Calculated properties

GeSi5 in I-4m2, tetragonal | LDA | calculated band gap: 0.4 eV
GaAlP2 in R3m, rhombohedral, 0.5 GPa | GFN1-xTB (tight binding) | volume: 22 Å³/atom
Hf3TiNb2N6 in P-3m1, trigonal | r2SCAN | volume: 11 Å³/atom
Ga4Te2SeS in P3m1, trigonal | PET-OMat-S+D3(BJ) (machine-learned potential) (remark: without LO-TO splitting) | highest zone-center phonon frequency: 297 cm-1
HfV2TiO8 in Cmm2 | PBEsol | volume: 11 Å³/atom
L21 LaAg2In, (110) in-plane biaxial strain of +0.75% | PBEsol | calculated band gap: 0.0 eV
corundum-type indium sesquioxide | LDA | calculated smallest direct gap: 1.065 eV; vs experimental value: In2O3 (Ia-3): band gap = 2.89 eV
ZrWN in P3m1, trigonal, lattice fixed to that of ZrWC | PBE | mean distance to the nearest neighbour: 2.194 Å | mean distance from the N site to its 6 nearest neighbours: 2.214 Å
CaMg2Sb2 in P-3m1, trigonal | PBEsol | calculated band gap: 0.7 eV
Sc2InYN4 in P2/m, monoclinic | PBEsol | volume: 12 Å³/atom
SnAsSe3, 2D sheet, uniaxially strained in-plane by +4.8%, normal to a shortest lattice vector, remaining dimensions unchanged | PBEsol | ionization energy: 5.3 eV
ZrMoO5 in Pm, monoclinic, (010) in-plane biaxial strain of +2% | LDA (remark: doubtful) | mean electron effective mass: 0.66 m_e